| Formula | Symmetry | experiment | Functional | Result |
|---|---|---|---|---|
| triclinic lutetium zirconium telluride Lu$_{14}$ZrTe$_{18}$ | P1 | - | r2SCAN+rVV10 | ρ$_{calc}$ 8.47 g/cm^3; cohesive energy (E$_{coh}$) 4.91 eV/atom; DOS(E$_{F}$) 0.364 per eV per atom |
| hexagonal tantalum nitride TaN | P6$_{3}$/mmc | TaN (hexagonal): density 13.7 g/cm³ (298 K); TaN (hexagonal, P-62m): cohesive energy 7.8 eV per atom (atomization enthalpy at 298 K, thermochemical cycle) | r2SCAN | ρ$_{calc}$ 15.28 g/cm^3; formation energy with respect to competing phases 112 meV atom⁻¹; cohesive energy (E$_{coh}$) 7.62 eV/atom; DOS(E$_{F}$) 0.14 per eV per atom |
| orthorhombic ruthenium niobium oxide Ru$_{7}$Nb$_{3}$O$_{20}$ | Cmmm | - | r2SCAN | ρ$_{calc}$ 6.61 g/cm^3; formation energy with respect to competing phases 30 meV atom⁻¹; cohesive energy (E$_{coh}$) 5.73 eV/atom; DOS(E$_{F}$) 0.20 per eV per atom |
| Y2RhCuAs2 | Pmmn | - | r2SCAN | ρ$_{calc}$ 7.09 g/cm^3; formation energy with respect to competing phases 97 meV atom⁻¹; cohesive energy (E$_{coh}$) 5.03 eV/atom; DOS(E$_{F}$) 0.22 per eV per atom |
| chalcopyrite CdSnAs$_{2}$ | I-42d | density 5.72 g/cm³ (chalcopyrite) | r2SCAN+rVV10 | ρ$_{calc}$ 5.65 g/cm^3; formation energy with respect to competing phases -52 meV atom⁻¹; cohesive energy (E$_{coh}$) 2.91 eV/atom |
| monoclinic magnesium nickel oxide Mg$_{4}$NiO$_{5}$ | P2/m | - | r2SCAN+U | ρ$_{calc}$ 4.12 g/cm^3; formation energy with respect to competing phases 105 meV atom⁻¹ |
| orthorhombic SbAsS$_{3}$ | Pnma | SbAsS3 (getchellite, P21/c): density 3.92 g/cm³ | r2SCAN+rVV10 | ρ$_{calc}$ 4.11 g/cm^3; formation energy with respect to competing phases 36 meV atom⁻¹; cohesive energy (E$_{coh}$) 3.23 eV/atom |
| orthorhombic rhodium molybdenum oxide RhMoO$_{4}$ | Cmmm | - | r2SCAN+U | ρ$_{calc}$ 6.70 g/cm^3; formation energy with respect to competing phases -12 meV atom⁻¹; DOS(E$_{F}$) 0.15 per eV per atom |
| hexagonal manganese tungsten selenide MnW$_{5}$Se$_{12}$ | P-62m | - | r2SCAN+rVV10 | ρ$_{calc}$ 8.62 g/cm^3; cohesive energy (E$_{coh}$) 4.86 eV/atom; DOS(E$_{F}$) 0.222 per eV per atom |
| cubic Sr$_{7}$LaCu$_{4}$V$_{4}$O$_{24}$ | P-43m | - | r2SCAN | ρ$_{calc}$ 5.81 g/cm^3; cohesive energy (E$_{coh}$) 5.45 eV/atom; DOS(E$_{F}$) 0.091 per eV per atom |
| SrYAgS3 | C2/m | - | r2SCAN | ρ$_{calc}$ 4.52 g/cm^3; formation energy with respect to competing phases 4 meV atom⁻¹; cohesive energy (E$_{coh}$) 4.82 eV/atom |
| ThOS | P213 | ThOS (tetragonal, P4/nmm): density 8.78 g/cm³ | r2SCAN+rVV10 | ρ$_{calc}$ 7.70 g/cm^3; formation energy with respect to competing phases 107 meV atom⁻¹; cohesive energy (E$_{coh}$) 7.39 eV/atom |